DFT (PBEsol) gives tetragonal CoPtPd2 in I-4m2, #119 (with the lattice vectors of CoPtNi2) a net magnetic moment of 0.6 μB/atom.

BEEF-vdW gives FePtNi4 in C2/m a net magnetic moment of 0.9 μB/atom.

SCAN+rVV10 predicts that tetragonal Fe4Pd4Pt5 in I4/m, #87 has a net magnetic moment of 1.3 μB/atom.

DFT-LDA predicts that tetragonal Na2NiCl5 in I4mm, #107 (remark: doubtful: it relaxed to a cell whose proportions differ from the given one's by over 8%) has a net magnetic moment of 0.1 μB/atom.

r2SCAN meta-GGA gives orthorhombic Fe14CoCd in Cmmm, #65 (+2.4% biaxial strain parallel to (001), zero out-of-plane strain) a net magnetic moment of 2.5 μB/atom.

v2-sregTM predicts that orthorhombic NiGeF4 in Pmn2_1, #31 has a net magnetic moment of 0.3 μB/atom.

PBEsol+SOC gives hexagonal HoFe3Cu2 in P6/mmm, #191 a net magnetic moment of 1.6 μB/atom.

HSE06 hybrid DFT gives Bi3RuFe2O9 in C2/m a net magnetic moment of 0.7 μB/atom.

vdW-DF gives Ni7Al in I4/mmm a net magnetic moment of 0.3 μB/atom.

DFT (PBEsol) gives rhombohedral MgNiSn2O6 in R3, #146 (↑↓↑↓ spin stacking of (10-11) planes) a net magnetic moment of 0.0 μB/atom.

r2SCAN+rVV10 predicts that Fe2B3 in Cmcm has a net magnetic moment of 0.8 μB/atom.

PBEsol+SOC gives rhombohedral Fe3NiSi4 in R3, #146 a net magnetic moment of 0.2 μB/atom.

r2SCAN meta-GGA gives L21 CrCo2Ge a net magnetic moment of 1.0 μB/atom.

PBEsol+SOC gives tetragonal MgVCo4Ga2 in P4/mmm, #123 a net magnetic moment of 0.1 μB/atom.

r2SCAN meta-GGA predicts that Cr2TiW2N5 in P3m1 (+2% biaxial strain in the (0001) plane, other dimensions held) has a net magnetic moment of 0.3 μB/atom.

rMGGAC gives orthorhombic MnPd2 in Fmmm, #69 a net magnetic moment of 0.0 μB/atom.